Calculated properties

Crystal, Space group, Case, Functional, Density of states within about 0.2 eV of the Fermi energy [states/eV per atom]
cadmium germanium phosphide, P-4m2, in the CdSnP2 lattice, HSE06, 0.024